[r²SCAN+rVV10] S6Sb2ScTl3 in C2/m, No. 12: theoretical Eg^dir (with SOC) = 0.79 eV
[r²SCAN+rVV10] AuCs6H5 in C2/m, No. 12: theoretical Eg^dir (with SOC) = 2.24 eV
[r²SCAN+rVV10] KBiCdCl6 in P-31c: theoretical Eg^dir (with SOC) = 3.44 eV
[r²SCAN+rVV10] Cs2I6InNa in Fm-3m, No. 225: theoretical Eg^dir (with SOC) = 0.92 eV
[r²SCAN+rVV10] Bi2Rb2Zr in Ibam, No. 72: theoretical Eg^dir (with SOC) = 0.39 eV
[DFT (r2SCAN)] AcCr2O8Rb in P-3m1, No. 164: theoretical Eg^dir (with SOC) = 3.12 eV
[r²SCAN+rVV10] CsRb3K2Sb2 in P3m1: theoretical Eg^dir (with SOC) = 0.52 eV
[r²SCAN+rVV10] CsBiBr4 in P21/c: theoretical Eg^dir (with SOC) = 1.37 eV
[r²SCAN+rVV10] AuBrTe in P2_1/c, No. 14: theoretical Eg^dir (with SOC) = 1.11 eV
[DFT (r2SCAN)] Ta2Ni3Se8 in Pbam: theoretical Eg^dir (with SOC) = 0.58 eV
[r²SCAN+rVV10] PbIn2Br2Cl2 in C2/m: theoretical Eg^dir (with SOC) = 1.81 eV
[r²SCAN+rVV10] Ag2BaSeSiTe3 in P1, No. 1: theoretical Eg^dir (with SOC) = 0.19 eV